Formula & Symmetry & Functional & Hole effective mass along the b axis [m₀] & Hole effective mass along the a axis [m₀] & Effective hole mass along the crystallographic c axis [m₀] \\
\hline
SeS & P212121 & r2SCAN+rVV10 & 0.95 & 1.3 & 7.6 \\